Simulation summary

TiSrH4 (R-3m), at 8 GPa
functional: vdW-DF3-opt2
density of states within about 0.2 eV of the Fermi energy: 0.331 states/eV per atom

Ni9Co2Fe (P4/mmm)
functional: optPBE-vdW
density of states within about 0.4 eV of the Fermi energy: 1.302 states/eV per atom
spin polarization P close to the Fermi level: -71.27 %
largest single-site spin moment (m_max): 2.810 Bohr magnetons

Al4Cu2Ni (Cmmm), lattice parameters set to IrCu2Al4 values
functional: BEEF-vdW
density of states within about 0.2 eV of the Fermi energy: 0.209 states/eV per atom
Voigt–Reuss–Hill shear modulus: 62.86 GPa
polycrystalline Young's modulus (Hill): 154.6 GPa
ν_VRH: 0.229
longitudinal wave speed cL in a polycrystal: 6.163 km/s
isotropic aggregate VS: 3.652 km/s

Fe3RuTa4 (P4/mmm)
functional: r²SCAN
density of states within about 0.2 eV of the Fermi energy: 0.586 states/eV per atom
spin polarization P close to the Fermi level: 52.83 %
Voigt–Reuss–Hill shear modulus: 80.50 GPa
polycrystalline Young's modulus (Hill): 215.9 GPa
single-crystal elastic constant C11: 332.5 GPa
single-crystal elastic constant C12: 172.4 GPa

NiIr2 (P-3m1)
functional: WC
cell volume per atom: 13.1 A^3/atom

AuTa4C2As (P-6m2), biaxially strained by -0.8% in the (0001) plane
functional: r²SCAN
unit cell dimension a: 3.234 angstrom
cell parameter along the c axis: 12.72 angstrom
volumetric mass density: 14.70 g/cm3
⟨dNN⟩: 2.330 angstrom
min. Ta–1NN distance: 2.175 angstrom
longest Ta–neighbour distance in the first coordination sphere: 2.214 angstrom

Mo2VPtSe8 (P2/m), at 2 GPa
functional: r2SCAN+rVV10
cell volume per atom: 20.2 A^3/atom

Ti2SiMoC4 (P3m1)
functional: MACE-MPA-0 (machine-learned potential)
remark: without LO-TO splitting
highest-frequency Γ mode without LO–TO splitting: 561 cm⁻¹

Ca3BiO6 (R-3)
functional: OFR2
density of states within about 0.2 eV of the Fermi energy: 1.275 states/eV per atom

AuAg3La4 (P4/mmm)
functional: PBEsol
density of states within about 0.2 eV of the Fermi energy: 1.079 states/eV per atom

rhombohedral BiFeO3 (R3c), +1.8% shear strain between [1-100] and [11-20]
functional: PBEsol
electron effective mass m*: 3.90 m0

NiZr2SbP (P6_3/mmc), biaxially strained by +3.6% in the (0001) plane
functional: r²SCAN
density of states within about 0.2 eV of the Fermi energy: 0.400 states/eV per atom
E_strain: 22.14 meV atom⁻¹
average in-plane stress (tensile positive): 5.530 GPa

Ga4NPAs2 (I-42m)
functional: HSE06
remark: doubtful: it includes the strain energy of another functional's geometry
total energy with respect to the P-4m2-ordered phase: -5.995 meV atom⁻¹

Li2SrS2 (I4_1/amd)
functional: HSE06
cell volume per atom: 22.7 A^3/atom

MnCoCd2 (P4/mmm)
functional: PBEsol
volumetric mass density: 9.039 g/cm3
⟨dNN⟩: 2.782 angstrom
unit cell dimension a: 3.934 angstrom
cell parameter along the c axis: 4.020 angstrom
mean distance d_avg of the 12 nearest atoms from the Cd site: 2.802 angstrom

SnCd4SiO8 (P2/m)
functional: mBJ
calculated band gap Eg: 2.52 eV

Ir9Co2Rh (P4/mmm)
functional: r²SCAN
density of states within about 0.4 eV of the Fermi energy: 1.252 states/eV per atom

CsO2I (C2/c)
functional: HSEsol
lowest photon energy hν with α ≥ 10 μm⁻¹: 4.977 eV
reflectance at 589 nm: 12.29 %
real refractive index (589 nm): 2.079
k at 589 nm: 0.000
real refractive index (193 nm): 1.788
k at 193 nm: 1.177

Zn4LiBa5 (P4/mmm)
functional: GAM
cell volume per atom: 38.7 A^3/atom

Al2VTi3N2 (P-3m1), 0% unlike-species pairs, P-3m1 ordering
functional: PBEsol+DMFT
largest long-lived d-shell local moment in the paramagnetic state: 0.185 Bohr magnetons
largest instantaneous d-shell moment m_inst: 1.854 Bohr magnetons
quasiparticle mass renormalization: 1.201

Ni3Ag (Pmm2)
functional: r²SCAN
magnetic moment: 0.50 μB/atom

InGa7Se5S3 (P3m1), -3% biaxial strain in the (0001) plane
functional: r2SCAN+D3(BJ)
electron effective mass m*: 0.66 m0

TaRb3S4 (I-43m)
functional: AM05
enthalpy of formation: -1.30 eV per atom

C5H6N2O5 (P-1)
functional: GW (G0W0 from r2SCAN)
calculated Eg (direct): 5.356 eV

orthorhombic inverse perovskite Sr3SiO
functional: r²SCAN
harmonic mean of the directional hole effective masses: 0.207 m0

CuPdCo4 (P-6), +0.8% [11-20] uniaxial strain
functional: PBEsol
magnetic moment: 1.19 μB/atom

Pt4Nb3TaSi4 (Pm)
functional: r²SCAN
cell volume per atom: 15.2 A^3/atom

CuSrGe3 (I4mm)
functional: PBEsol
remark: without LO-TO splitting
highest-frequency Γ mode without LO–TO splitting: 223 cm⁻¹

Tl2Ca6O (Fm-3m)
functional: HISS
lowest optical-branch frequency at the BZ center (negative for an imaginary mode): -25.19 cm⁻¹

FeSi2C6P6 (P-31m)
functional: rVV10
elastic Debye temperature θD: 347.4 K

ZnAg2AsSeS3 (Cm), 50% unlike-species pairs, Cm ordering
functional: r²SCAN
volumetric mass density: 4.825 g/cm3
⟨dNN⟩: 2.334 angstrom
unit cell dimension a: 11.67 angstrom
unit-cell parameter b: 7.829 angstrom
cell parameter along the c axis: 8.028 angstrom
∠(a, c) of the conventional cell: 94.46 deg

YBaAs (I4/mmm)
functional: r²SCAN
enthalpy of formation: -1.08 eV per atom